LaYNiCu [F-43m], (110) surface, 9.8 Å film by r2SCAN meta-GGA -> avg. NN distance rNN 2.711 angstrom, geometric slab thickness excluding atomic radii 8.107 angstrom, minimum nearest-neighbour distance 2.603 angstrom
GaY3Zn2(11-20) surface [P-3m1], film thickness 10.0 Å by r2SCAN meta-GGA -> avg. NN distance rNN 3.028 angstrom, geometric slab thickness excluding atomic radii 7.681 angstrom, minimum nearest-neighbour distance 3.002 angstrom
Au2PdZn2(0001) surface [R-3m], film thickness 9.5 Å by r2SCAN meta-GGA -> avg. NN distance rNN 2.578 angstrom, geometric slab thickness excluding atomic radii 7.835 angstrom, minimum nearest-neighbour distance 2.538 angstrom
Co4Ge6Zr(0 0 1) surface [I-42m], film thickness 4.3 Å by r2SCAN meta-GGA -> avg. NN distance rNN 2.393 angstrom, geometric slab thickness excluding atomic radii 3.663 angstrom, minimum nearest-neighbour distance 2.324 angstrom
MgHg3SeTe3 [R3m], (11-20) surface, 6.8 Å film by r2SCAN meta-GGA -> avg. NN distance rNN 2.724 angstrom, geometric slab thickness excluding atomic radii 5.115 angstrom, minimum nearest-neighbour distance 2.607 angstrom
Mo3Si4Tb2(0 1 0) surface [P21/c], film thickness 3.4 Å by GGA-PBEsol -> avg. NN distance rNN 2.503 angstrom, geometric slab thickness excluding atomic radii 2.756 angstrom, minimum nearest-neighbour distance 2.370 angstrom
NbO6SnTa [Cm] by HSE06 hybrid DFT (remark: doubtful: two programs disagree under PBEsol) -> avg. NN distance rNN 1.903 angstrom
SrIn5 [P6/mmm], (10-10) surface, 13.4 Å film by r2SCAN meta-GGA -> avg. NN distance rNN 3.113 angstrom, geometric slab thickness excluding atomic radii 11.95 angstrom, minimum nearest-neighbour distance 2.991 angstrom
Nb2SnTi(1 1 0) surface [F-43m], film thickness 7.0 Å by r2SCAN meta-GGA -> avg. NN distance rNN 2.816 angstrom, geometric slab thickness excluding atomic radii 4.863 angstrom, minimum nearest-neighbour distance 2.772 angstrom
Co2NiRu2Si10, (110)-oriented film, roughly 9 angstroms thick, using the ordered phase's crystallographic axes, outermost cobalt atoms replaced by vanadium by GGA-PBEsol -> avg. NN distance rNN 2.329 angstrom, thickness between the outermost atoms 8.940 angstrom, distance from a substituted site to the nearest host atom in the film 2.393 angstrom
CoNiW2(0 1 0) surface [C2/m], film thickness 5.5 Å by GGA-PBEsol -> avg. NN distance rNN 2.411 angstrom, geometric slab thickness excluding atomic radii 3.893 angstrom, minimum nearest-neighbour distance 2.367 angstrom
MgO2Zn(1 0 0) surface [Pmmn], film thickness 6.0 Å by GGA-PBEsol -> avg. NN distance rNN 1.963 angstrom, geometric slab thickness excluding atomic radii 4.663 angstrom, minimum nearest-neighbour distance 1.930 angstrom
IrCo7 [R-3m], (11-20) surface, 6.3 Å film by GGA-PBEsol -> avg. NN distance rNN 2.355 angstrom, geometric slab thickness excluding atomic radii 5.143 angstrom, minimum nearest-neighbour distance 2.311 angstrom
thortveitite-type Ge2O7Sc2(1 1 0) surface, film thickness 5.1 Å by HSE06 hybrid DFT -> avg. NN distance rNN 1.797 angstrom, geometric slab thickness excluding atomic radii 4.182 angstrom, minimum nearest-neighbour distance 1.739 angstrom
Ir4Ni5 [I4/mmm], (100) surface, 7.8 Å film by r2SCAN meta-GGA -> avg. NN distance rNN 2.474 angstrom, geometric slab thickness excluding atomic radii 6.329 angstrom, minimum nearest-neighbour distance 2.407 angstrom
Al3Ga2Zr, (001)-oriented film, roughly 12 angstroms thick, using the ordered phase's crystallographic axes, outermost aluminum atoms replaced by germanium by GGA-PBEsol -> avg. NN distance rNN 2.647 angstrom, thickness between the outermost atoms 10.24 angstrom, distance from a substituted site to the nearest host atom in the film 2.535 angstrom
GaIO6Pb(11-20) surface [P312], film thickness 10.3 Å by HSE06 hybrid DFT -> avg. NN distance rNN 1.899 angstrom, geometric slab thickness excluding atomic radii 10.03 angstrom, minimum nearest-neighbour distance 1.766 angstrom
Cs4BeP2 [R-3m], (10-10) surface, 5.2 Å film by HSE06 hybrid DFT -> avg. NN distance rNN 2.786 angstrom, geometric slab thickness excluding atomic radii 7.432 angstrom, minimum nearest-neighbour distance 1.973 angstrom
RuTi, (110)-oriented film, ca. 9 Å thick, outermost titanium exchanged for iron by GGA-PBEsol -> avg. NN distance rNN 2.514 angstrom, thickness between the outermost atoms 6.251 angstrom, distance from a substituted site to the nearest host atom in the film 2.566 angstrom
Co2NiTa(1 0 0) surface [I-4m2], film thickness 7.2 Å by GGA-PBEsol -> avg. NN distance rNN 2.453 angstrom, geometric slab thickness excluding atomic radii 5.359 angstrom, minimum nearest-neighbour distance 2.417 angstrom
PtS2 [R-3m], 2D form, 1 layer thick by HSE06+D3 -> avg. NN distance rNN 2.371 angstrom, thickness between the outermost atoms 2.459 angstrom, cell length a 3.511 angstrom
Br5InNa4, (100)-oriented film, film thickness ~14 Å, {310}-oriented with respect to the parent cubic axes, Li in place of the outermost Na by GGA-PBEsol -> avg. NN distance rNN 2.837 angstrom, thickness between the outermost atoms 12.93 angstrom, distance from a substituted site to the nearest host atom in the film 2.468 angstrom
CrKS2(11-20) surface [P-3m1], film thickness 5.4 Å by r2SCAN meta-GGA -> avg. NN distance rNN 2.461 angstrom, geometric slab thickness excluding atomic radii 4.701 angstrom, minimum nearest-neighbour distance 2.242 angstrom
Au2Si2Yb, (100)-oriented film, ca. 11 Å thick, outermost gold exchanged for silver by GGA-PBEsol -> avg. NN distance rNN 2.551 angstrom, thickness between the outermost atoms 8.724 angstrom, distance from a substituted site to the nearest host atom in the film 2.484 angstrom